Ba3Sn2 [P43212], -1% uniaxial strain along [001] | r2SCAN | average volume per atom 40.0 Å³ per atom
rhombohedral RbZn2BO3F2 [No. 155] | r2SCAN | orientationally averaged effective hole mass (harmonic average) 2.030 mₑ
tetragonal BaSnO2 [No. 99], biaxially strained by -2.25% in the (001) plane | PBE+D3 | E_strain 4.172 meV per atom | mean in-plane stress σ∥ (positive = tensile) -1.539 GPa
Ge | rev-vdW-DF2 | Vickers hardness predicted by an empirical model 6.160 GPa | longitudinal sound speed in the polycrystalline material 4.766 km s⁻¹ | polycrystalline shear wave velocity 2.846 km s⁻¹ | Debye temperature from elastic constants 325.3 K [measured: Vickers hardness = 780 kgf/mm² (diamond), longitudinal speed of sound = 5.18 km/s (293 K), transverse speed of sound = 3.2 km/s (cubic), Debye temperature = 374 K (diamond, 300 K)]